Calculated properties

Compound & Space group & Functional & Copper interstitial migration energy along the most favorable pathway [eV] \\
\hline
Ni3V2O8 & Cmce & r²SCAN (on a learned potential's structures, which DFT didn't relax again where its forces were small, with any size correction from that potential's own relaxations) & 0.712 \\